First-principles data

compound & case & method & remark & result \\
\hline
initially bare amorphous HfO2, then modified (added HF: 15.1 per nm²) & recoil ejection of HfF3 from the surface, kick along the outward normal to the group HfF3 as a whole, which has 3 Hf-F bonds to the surface and whose Hf lies 1.54 Å below the highest atom, 1.19 nm² cell at 0 K, one trajectory after a recoil of 14.88 eV, the departing fragment being the kicked atoms with any ligands that hung on them, less any that have broken away & r²SCAN molecular dynamics & may be off, as the trajectory didn't conserve energy well; a learned potential made the glass & KE_⊥ of the departing fragment at 14.8 fs 13.57 eV; KE_⊥ of the departing fragment at 31.3 fs 11.44 eV; KE_⊥ of the departing fragment at 47.8 fs 9.53 eV; KE_⊥ of the departing fragment at 67.3 fs 7.49 eV; KE_⊥ of the departing fragment at 88.3 fs 5.94 eV; KE_⊥ of the departing fragment at 110.8 fs 6.81 eV \\
reconstructed amorphous Al$_2$O$_3$ with F & recoil ejection of AlF from the surface, Al at z$_{top}$ − 2.74 Å (z$_{top}$ = highest atom), AlF kicked as one unit along the outward normal with its shared ligands, bonded to the surface via 3 Al-O and 1 F-Al, A = 1.11 nm², T = 0 K, 20.1 eV recoil, single trajectory, fragment = kicked atoms + ligands that went with them − any that came off & r²SCAN molecular dynamics & a learned potential made the glass & KE_⊥ of the departing fragment at 5.92 fs 18.51 eV; KE_⊥ of the departing fragment at 12.05 fs 16.12 eV; KE_⊥ of the departing fragment at 18.43 fs 13.26 eV; KE_⊥ of the departing fragment at 24.96 fs 10.33 eV; KE_⊥ of the departing fragment at 33.74 fs 6.84 eV; KE_⊥ of the departing fragment at 43.86 fs 3.97 eV \\